DFT results

PBEsol + dilute-defect thermodynamics run on Re-Al compound Re₂Al (space group I4/mmm), Re self-interstitial (Reᵢ), most stable open-site configuration found, dumbbells excluded (remark: not checked against measurements) finished: Arrhenius formation energy at 300 °C at exact stoichiometry = 8.19 eV, effective formation energy at 300 °C with 0.2 at.% excess Al = 8.66 eV, effective formation energy at 300 °C with 0.2 at.% excess Re = 7.72 eV